## Ag3Ge (P63/mmc)
GGA-PBEsol results
a-axis lattice constant: 5.776 Å
unit-cell parameter c: 4.644 Å
crystal density: 9.808 g/cc
mean nearest-neighbor separation: 2.857 Å
avg. distance from Ag to its 12 NNs: 2.874 Å

## Ni3Bi2Se2 (I213), Se-site P (P_Se), 1 in 8
r²SCAN results
a-axis lattice constant: 8.126 Å
average distance from the dopant site to its 3 nearest neighbors: 2.157 Å
volume change per atom: -1.145 %

## Hf2NbS3Te3 (P3m1)
r2SCAN+D3(BJ) results
a-axis lattice constant: 3.687 Å
unit-cell parameter c: 19.16 Å

## BaCuSeF (P4/nmm), F-site Cl (Cl_F), 1 in 8
r²SCAN results
a-axis lattice constant: 4.260 Å
unit-cell parameter c: 9.266 Å
average distance from the dopant site to its 4 nearest neighbors: 2.873 Å
volume change per atom: 2.890 %